Simulation summary

rhombohedral ordered PbS₀.₅Te₀.₅ [R3m]
functional: MS0
remark: doubtful: it includes the strain energy of another functional's geometry
formation energy: -0.4 eV/atom

tetragonal Nb₄CrN₅ [I4/m]
functional: SevenNet-l3i5 (machine-learned potential)
formation energy: -0.8 eV/atom